## Br-atom loss on electron ionization of gaseous RuClBr (products: RuCl⁺ + Br + 2 e⁻)
PBE0-D3(BJ)//ωB97X-D3(BJ) results
remark: not checked against measurements
thermochemical onset at 0 K: 11.61 eV

## gas-phase dissociative ionization e⁻ + AlMe2(SH) → AlMe(SH)⁺ + CH3 + 2 e⁻
CCSD(T)//ωB97X-D3(BJ) results
remark: not checked against measurements
thermochemical onset at 0 K: 10.22 eV

## the gas-phase dissociative electron attachment e⁻ + SiHF2Cl → SiHFCl + F⁻
r2SCAN-D4//ωB97X-D3(BJ) results
remark: not checked against measurements
thermochemical onset at 0 K: 3.37 eV

## gas-phase dissociative electron attachment e⁻ + cyclohexene → C6H9⁻ (SMILES [CH]1C=CCCC1) + H
PBE0-D3(BJ)//ωB97X-D3(BJ) results
remark: not checked against measurements
thermochemical onset at 0 K: 3.25 eV

## gas-phase DEA reaction CoCl2(C2H4) + e⁻ → CoCl(C2H4) + Cl⁻
CCSD(T)//ωB97X-D3(BJ) results
remark: not checked against measurements
thermochemical onset at 0 K: -0.56 eV

## gas-phase dissociative electron attachment e⁻ + Zr(CF3)(OMe)3 → Zr(OMe)3 + CF3⁻
PBE0-D3(BJ)//ωB97X-D3(BJ) results
remark: not checked against measurements
thermochemical onset at 0 K: 1.58 eV

## dissociative electron ionisation of an isolated PFBr molecule giving neutral PF, Br⁺ and 2 outgoing electrons
CCSD(T)//ωB97X-D3(BJ) results
remark: not checked against measurements
thermochemical onset at 0 K: 14.43 eV

## F-atom loss on electron ionization of gaseous TaF5(AsH3) (products: TaF4(AsH3)⁺ + F + 2 e⁻)
PBE0-D3(BJ)//ωB97X-D3(BJ) results
remark: not checked against measurements
thermochemical onset at 0 K: 12.63 eV

## gas-phase ion-pair formation e⁻ + phenol → OPh⁺ + H⁻ + e⁻
B2GP-PLYP-D3(BJ)//ωB97X-D3(BJ) results
remark: not checked against measurements
thermochemical onset at 0 K: 11.65 eV

## dissociative ionization of gaseous RuCl3(NH2) by electron impact to give RuCl3 + NH2⁺ + 2 e⁻
ωB97M-V//ωB97X-D3(BJ) results
remark: not checked against measurements
thermochemical onset at 0 K: 13.57 eV

## gas-phase dissociative electron attachment e⁻ + Hf(NH2)3(NMe2) → Hf(NH2)2(NMe2) + NH2⁻
B2GP-PLYP-D3(BJ)//ωB97X-D3(BJ) results
remark: not checked against measurements
thermochemical onset at 0 K: 3.93 eV

## the gas-phase dissociative electron attachment e⁻ + WH2F4 → WHF4 + H⁻
ωB97M-V//ωB97X-D3(BJ) results
remark: not checked against measurements
thermochemical onset at 0 K: 1.25 eV

## dissociative electron capture by gaseous TeO2Br2 to give TeOBr2⁻ and atomic oxygen
PBE0-D3(BJ)//ωB97X-D3(BJ) results
remark: not checked against measurements
thermochemical onset at 0 K: -0.91 eV

## Cl⁻ + Ru(CO)⁺ ion-pair channel of gas-phase RuCl(CO) under electron impact
CCSD(T)//ωB97X-D3(BJ) results
remark: not checked against measurements; a ground state's spin is unsure
thermochemical onset at 0 K: 7.64 eV

## dissociative electron capture by gaseous NiCl2(NH3) to give NiCl(NH3)⁻ and atomic chlorine
CCSD(T)//ωB97X-D3(BJ) results
remark: not checked against measurements; a ground state's spin is unsure
thermochemical onset at 0 K: 2.79 eV

## gas-phase dissociative electron attachment e⁻ + Si(NMe2)(OH) → Si(NMe2) + OH⁻
PBE0-D3(BJ)//ωB97X-D3(BJ) results
remark: not checked against measurements
thermochemical onset at 0 K: 3.37 eV

## gas-phase ion-pair formation e⁻ + BMe(NMe3) → B(NMe3)⁺ + CH3⁻ + e⁻
B2GP-PLYP-D3(BJ)//ωB97X-D3(BJ) results
remark: not checked against measurements
thermochemical onset at 0 K: 8.68 eV

## gas-phase dissociative electron attachment e⁻ + SiH3(SMe) → SiH3⁻ + SMe
PBE0-D3(BJ)//ωB97X-D3(BJ) results
remark: not checked against measurements
thermochemical onset at 0 K: 2.15 eV

## gas-phase dissociative ionization e⁻ + CH2C≡CH → CH2C⁺ + CH + 2 e⁻, parent molecule: propargyl radical
ωB97M-V//ωB97X-D3(BJ) results
remark: not checked against measurements
thermochemical onset at 0 K: 17.84 eV

## gas-phase dissociative ionization e⁻ + Nb(NtBu)H2 → Nb(NtBu)H + H⁺ + 2 e⁻
CCSD(T)//ωB97X-D3(BJ) results
remark: not checked against measurements; some of this molecule's thresholds have a large triples correction
thermochemical onset at 0 K: 16.62 eV

## the gas-phase dissociative ionization e⁻ + GeH3(NEt2) → GeH2(NEt2) + H⁺ + 2 e⁻
r2SCAN-D4//ωB97X-D3(BJ) results
remark: not checked against measurements
thermochemical onset at 0 K: 16.77 eV

## gas-phase dipolar dissociation e⁻ + Ir(C2H4) → C2H4⁺ + Ir⁻ + e⁻
r2SCAN-D4//ωB97X-D3(BJ) results
remark: not checked against measurements
thermochemical onset at 0 K: 10.79 eV

## GeH2⁻ + SiH3⁺ ion-pair channel of gas-phase GeH2(SiH3) under electron impact
B2GP-PLYP-D3(BJ)//ωB97X-D3(BJ) results
remark: not checked against measurements
thermochemical onset at 0 K: 9.11 eV

## the gas-phase dissociative ionization e⁻ + HfCp2(OH)2 → HfCp(OH)2⁺ + Cp + 2 e⁻
r2SCAN-D4//ωB97X-D3(BJ) results
remark: not checked against measurements
thermochemical onset at 0 K: 9.46 eV